Computed values

r2SCAN gives HfFeIrIn (F-43m) a volume of 15.9 Å³/atom.
HSE06 predicts that Mg₃MnSe₂Te₂ (R3m) (remark: not the ground state) has a volume of 29.7 Å³/atom.